DFT results

formula; space group; system; theory; remark; result
Ga/Nb co-doped orthorhombic Pbcn Hf0.5Zr0.5O2 with 12.5% Ga and 12.5% Nb on the cation sites; -; zero pressure, one Hf12Zr12Ga4Nb4O64 SQS; r2SCAN+rVV10; not checked against measurements; ΔE relative to the polar Pca2_1 phase 22.6 meV per formula unit
amorphous hydrogenated silicon with 10 at.% hydrogen content (simulated as H12Si108); -; reaction Si-Si + H2 → Si-H + H-Si of one molecule with one Si-Si bond, at one reaction site screened for a low transition-state energy, with a 2.37 Å bond, first shell of attacked Si: 4 Si, of leaving Si: 4 Si at 84°, 121° and 131° from that bond; rev-vdW-DF2 on r2SCAN+rVV10 geometries; "the same calculation in r2SCAN+rVV10 missed its lab check on reaction energies; a learned potential made the glass; some cells of the glass have a lower form"; energy of the product minus that of the free molecule plus the empty glass 0.34 eV
(0001) surface of wurtzite CoO bearing 5.7 bridging OH groups per square nanometre, representing cobalt native oxide; -; aniline adsorbed, in-plane cell area 1.40 nm²; r2SCAN+rVV10; includes a rearrangement of the surface; "Δμz of the cell on adsorption, with z along the outward normal and positive meaning positive end outward 0.09 e Å; vibrational zero-point term in the adsorption energy 0.05 eV; harmonic ΔS of adsorption at 250 °C and 1 bar -189 J/(mol K)"
single neon atom on a pristine suspended graphene membrane; -; in the van der Waals well; r2SCAN+rVV10; -; "distance from the midplane of the sheet 2.96 Å; Bader charge on Ne -0.01 e; nearest-neighbour Ne(guest)–C(sheet) separation 3.23 Å; max. atomic displacement (sheet) 0.01 Å; total magnetic moment 0.00 Bohr magnetons"
gas-phase ion-pair formation e⁻ + SnMe3(NMe2) → SnMe3⁺ + NMe2⁻ + e⁻; -; -; r2SCAN-D4//ωB97X-D3(BJ); not checked against measurements; thermodynamic energy threshold E_thr at 0 K 8.42 eV
few-layer WS2 (N = 4, stacking order AbA BcB AbA BcB); -; stacking written from the bottom layer up, anion sites capitalized, field-effect doping with two symmetric gates, 300 K electronic temperature, no relaxation upon doping; rev-vdW-DF2 with spin-orbit coupling; not checked against measurements; "fraction of carriers in layer 1 from the bottom at an electron density of 0.3×10¹³ cm⁻² 0.18; fraction of carriers in layer 2 from the bottom at an electron density of 0.3×10¹³ cm⁻² 0.28; fraction of carriers in layer 3 from the bottom at an electron density of 0.3×10¹³ cm⁻² 0.40; fraction of carriers in layer 4 from the bottom at an electron density of 0.3×10¹³ cm⁻² 0.14; fraction of carriers in layer 1 from the bottom at an electron density of 1×10¹³ cm⁻² 0.21; fraction of carriers in layer 2 from the bottom at an electron density of 1×10¹³ cm⁻² 0.26"
reactant complex for HfCl4 + Si(NH2)4 → Hf(NHSi(NH2)3)Cl3 + HCl in the gas phase; -; "singlet; second reactant: a molecular model of an amino group; surface modeled: silicon nitride"; ωB97X-D3(BJ); -; "entropy difference ΔS vs. free reactants (298 K, 1 bar) -174.8 J/(mol K); hafnium–nitrogen interatomic distance for the additional bond joining the reactants 2.36 Å; bond order (Mayer) of the additional Hf···N bonding interaction between the reactants 0.43; Hirshfeld group charge Q of the atoms originating from the first reactant -0.43 e"
the gas-phase oxidative addition RhCl(CO)2 + Si2H6 → Rh(SiH3)2Cl(CO)2; -; -; ωB97M-V//ωB97X-D3(BJ); this method missed its lab check on activation energies; activation enthalpy ΔH‡ at 298 K for the singlet pathway from isolated reactants -74.0 kJ/mol
monoclinic HfO2; P21/c; interstitial F next to interstitial H, net spin 0 μB at charge 0 and 1 μB at charge -1; HSE06; one charge is never the lowest (negative U); "mass-weighted atomic displacement between the relaxed 0 and -1 charge states 2.35 amu^½ Å; largest atom displacement on changing charge state, 0/-1 0.19 Å"
Yb-doped wurtzite GaN with Yb on 16.7% of cation sites; -; cell relaxed to zero stress, single Ga40Yb8N48 SQS, all units switched together via the layered hexagonal phase; HSE06 on r2SCAN+rVV10 geometries; 4f levels left out; computed band gap Eg (at the transition state) 2.39 eV
amorphous Al2O3 with 7.2 F per nm²; -; reaction Al* + 3 F* + 2 Si(CH3)3(OCH3)(g) → Al vacancy + AlF(OCH3)2(g) + 2 SiF(CH3)3(g) at a top Al atom (originally bonded to 2 O and 2 F), 1.11 nm² cell; r2SCAN+rVV10; "this method missed its lab check on which materials etch; one patch of a glass that a learned potential made; the surface is metastable, as it has a lower form"; overall energy of reaction per atom etched 3.24 eV
reaction Rh(MeCp)(chd)* → Rh(cyclo[C(CH2)CHCHCHCH])(chd)* + H* on Rh(211); -; chd: 1,3-cyclohexadiene; optB88-vdW//rev-vdW-DF2; "this method puts whole depositions too far uphill; a bond is so stretched that an adsorbate may be little more than its pieces"; energy of reaction with all species adsorbed separately -1.54 eV
oxygen interstitial (O_i) in amorphous InGaZnO4; -; at a site where it rests at charge 0 as a peroxide ion, with O bonded to Ga at 2.05 Å, and O bonded to In at 2.15 Å, In at 2.21 Å, In at 2.65 Å, Fermi level at the conduction band minimum, against ½O2; HSE06; "a learned potential made the glass; not checked against measurements, and a related check on crystals missed; one site in one model"; "formation energy at charge 0 1.05 eV; formation energy at charge -2 -0.43 eV"
Cl at the Cu Σ11 (113) symmetric tilt GB with [1-10] tilt axis (fcc); -; one solute per 0.85 nm² of GB, occupying the most loosely packed Cu site; r2SCAN; this method missed its lab check; segregation energy relative to a substitutional site in bulk Cu (negative = favorable segregation) -0.38 eV
(100) surface of β-ZrF4; -; ligand transfer F* + SiCl2(CH3)2 → Cl* + SiFCl(CH3)2, which hands Cl to a top Zr atom (originally bonded to 6 F), 1.54 nm² slab cell; transition-state theory on HSE06-D3(BJ)//r2SCAN+rVV10; r2SCAN+rVV10 missed its lab check on barriers; "log10 of the rate of passing over the activation barrier in s⁻¹ per available site, gas reactant at 1 Torr, 150 °C -3.3; log10 of the rate of passing over the activation barrier in s⁻¹ per available site, gas reactant at 1 Torr, 250 °C -2.7; log10 of the rate of passing over the activation barrier in s⁻¹ per available site, gas reactant at 1 Torr, 350 °C -2.3; log10(k/s⁻¹) from the adsorbed state at 150 °C -0.3; log10(k/s⁻¹) from the adsorbed state at 250 °C 2.1; log10(k/s⁻¹) from the adsorbed state at 350 °C 3.7"
isolated neutral I–W diatomic system; -; most stable electronic state found, E = 0 for the dissociated atoms; scalar-relativistic LDA; not checked against measurements; "interaction energy at a separation of 0.4 Å 8426.2 eV; interaction energy at a separation of 0.45 Å 5825.9 eV; interaction energy at a separation of 0.5 Å 4163.5 eV; interaction energy at a separation of 0.6 Å 2282.7 eV; interaction energy at a separation of 0.7 Å 1306.4 eV; interaction energy at a separation of 0.8 Å 772.6 eV"